DFT results

Within SevenNet-l3i5 (machine-learned potential), Y2Ir6B (Fm-3m) (remark: without LO-TO splitting) is found to have a highest zone-center phonon frequency of 657 cm-1.